Simulation summary

Compound  Symmetry  System  Method  Result
(0001) trigonal ordered W0.5Mo0.5Ru3 surface  P-3m1  film thickness 8.6 Å  r2SCAN  workfunction 4.72 eV
orthorhombic potassium sulfhydrate (KHS)  Cmcm  -  HSE06  theoretical largest energy gap near the Fermi level 4.280 eV; theoretical E_gap (HOMO-LUMO) 4.280 eV